Calculated properties

| formula | symmetry | case | theory | remark | result |
|---|---|---|---|---|---|
| cubic cesium silver iron chloride | - | (110) slab, 10.7 Å film | AM05 | not the ground state | largest spin moment on one atom 3.856 μB |
| Y3Ag2Al7 | R-3m | - | DFT-PBEsol | - | bulk modulus 92 GPa |